First-principles data

- reduced-density amorphous InGaZnO4 (ρ = 4.75 g cm⁻³), In atom (bonded to 5 O; to 6 O without the defect; 2.52 Å from the defect) at an O vacancy (charge +2; the missing O was bonded to 2 In and 1 Zn; nearest metals In at 2.5 Å, Zn at 2.6 Å, In at 2.7 Å, Ga at 3.3 Å and Ga at 3.6 Å): r2SCAN (remark: such values missed their lab check, which had only other elements; a learned potential made the glass; the structure isn't a minimum in HSE06; includes a lasting rearrangement of the glass) C_Q(¹¹⁵In) -125 MHz, quadrupole asymmetry parameter η 0.71